First-principles data

Q: What does DFT (PBE) give for the (0001) facet of Ba-Y-Ga compound BaY₂Ga₆ (space group #191)?
A: The vacuum work function is 1.77 eV.